DFT results

Within r2SCAN, Ga2InIr2NiZr3 in Amm2, orthorhombic is found to have a magnitude of C_Q(Ir) of 825 MHz and a highest pure quadrupole resonance frequency of iridium of 414 MHz. Co2Fe2Li3O8 in P-1, triclinic was studied in r2SCAN+U, where its magnetic moment per atom equals 0.00 μB/atom. Interstitial Ru in HfO2 in Pca21 was studied in r2SCAN with HSE06 band edges (remark: further charges may be stable), where its (+1/0) donor level above the valence band equals 3.51 eV and its (+1/0) donor level below the conduction band equals 2.57 eV. Fe2GaNi3 in P-3m1, trigonal was studied in r2SCAN+SOC, where its magnetocrystalline anisotropy K equals 0.17 MJ/m³, its magnetocrystalline anisotropy energy equals 0.024 meV per magnetic atom, its anisotropy field equals 0.33 T, its magnetic hardness parameter κ equals 0.37 and its upper bound on (BH)_max equals 245 kJ/m³.